When Mg on Al's site next to interstitial H in alpha-Al2O3 (space group R-3c) (net spin 1 μB at charge -1 and 0 μB at charge -2, in a metastable form at charge -1) is calculated with DD-r²SCAN + one-dimensional multiphonon theory with HSE06 coupling (remark: one charge is never the lowest (negative U); the pair isn't bound at some charges; such values missed their lab check badly, and real capture can be far faster), the direct multiphonon electron capture cross-section at 300 K, charge state -1 is 3.8e-17 cm². We ran HISS + one-dimensional multiphonon theory with HSE06 coupling on a rhenium-for-titanium substitution in rutile titanium dioxide (space group P4<sub>2</sub>/mnm, tetragonal) (M<sub>tot</sub> = 3 μ_B at q = 0, M<sub>tot</sub> = 4 μ_B at q = -1) (remark: the spin is unsure; depends on the cell's size; from an extrapolated curve; such values missed their lab check badly, and real capture can be far faster) and found that its direct multiphonon electron capture cross-section at 300 K, charge state 0 is 7.9e-16 cm². We ran r²SCAN + one-dimensional multiphonon theory with HSE06 coupling on a hydrogen–tin defect pair (H<sub>i</sub>–Sn<sub>Ga</sub>) in wurtzite gallium nitride (space group P6<sub>3</sub>mc, hexagonal) (total magnetic moment 0 μB for q = +2 and 1 μB for q = +1, metastable configuration at q = +2) (remark: one charge is never the lowest (negative U); the pair isn't bound at some charges; one vibration describes it poorly; from an extrapolated curve; other routes probably dominate; such values missed their lab check badly, and real capture can be far faster) and found that its direct multiphonon electron capture cross-section at 300 K, charge state +2 is 2.5e-17 cm². We ran HISS + one-dimensional multiphonon theory with HSE06 coupling on a silicon–magnesium defect pair (Si<sub>C</sub>–Mg<sub>Si</sub>) in 4H-silicon carbide (on the quasi-cubic site of C and the quasi-cubic site of Si, net spin 1 μB at charge -1 and 0 μB at charge -2) (remark: the pair isn't bound at some charges; depends on where the coupling is taken; such values missed their lab check badly, and real capture can be far faster) and found that its direct multiphonon electron capture cross-section at 300 K, charge state -1 is 2.8e-20 cm². When a selenium-for-oxygen substitution in c-indium oxide (M<sub>tot</sub> = 1 μ_B at q = +1, M<sub>tot</sub> = 0 μ_B at q = 0) is calculated with DD-r²SCAN + one-dimensional multiphonon theory with HSE06 coupling (remark: one charge is never the lowest (negative U); other routes probably dominate; such values missed their lab check badly, and real capture can be far faster), the direct multiphonon electron capture cross-section at 300 K, charge state +1 is 2.6e-15 cm². When Ca on Hf's site next to interstitial H in monoclinic HfO2 (space group P21/c) (net spin 1 μB at charge -2 and 0 μB at charge -3, in a metastable form at charge -2) is calculated with HSE06 + one-dimensional multiphonon theory (remark: one charge is never the lowest (negative U); the pair isn't bound at some charges; the host also self-traps holes; from an extrapolated curve; other routes probably dominate; depends on where the coupling is taken; such values missed their lab check badly, and real capture can be far faster), the direct multiphonon-emission cross section for valence-band hole capture at 300 K, q = -3 is 9.5e-17 cm², the direct multiphonon-emission cross section for valence-band hole capture at 150 K, q = -3 is 4.3e-17 cm², the direct multiphonon-emission cross section for valence-band hole capture at 450 K, q = -3 is 3.1e-16 cm², the direct multiphonon hole capture coefficient at 300 K for the defect in charge state -3 is 6.3e-10 cm³/s and the E<sub>a</sub> of the hole-capture cross-section σ<sub>p</sub>(T) around 300 K (initial charge state q = -3) is 0.06 eV. When W on Hf's site next to interstitial H in HfZrO4 (space group Pc) (net spin 2 μB at charge -1 and 1 μB at charge -2, in a metastable form at charge -2) is calculated with DD-r²SCAN + one-dimensional multiphonon theory with HSE06 coupling (remark: such values missed their lab check badly, and real capture can be far faster), the direct multiphonon electron capture cross-section at 300 K, charge state -1 is 3.3e-16 cm².